Computed values

With DFT-r2SCAN, we obtain for Mo substituting for Cu at the Σ5 (310)[001] symmetric tilt grain boundary in θ-CuAl2 (one solute atom per 0.91 nm²) (remark: not checked against measurements; a lower, rearranged form isn't counted; may depend strongly on the coverage) a Δ(2γ_int) per solute atom in the Rice-Wang model, solute at its most stable site on either fracture surface (negative = embrittling) of -0.21 eV, a change in work of separation per unit area (solute at its most stable site on either fracture surface) of -0.04 J m⁻² and a segregation energy at the free surface for the solute in its preferred site on either fracture surface, zero at a substitutional site in bulk CuAl₂ (negative = segregates) of -0.35 eV.

Calculations on interstitial Mo in amorphous Ge₂As₃Se₅ (charge q = +1, average of all cells) with DD-PBE0 on r2SCAN geometries (remark: not checked against measurements; a learned potential made the glass; the guest binds to a flaw of the glass in some cells) yield an E_m (10 Å, from lowest-energy site) of 1.97 eV.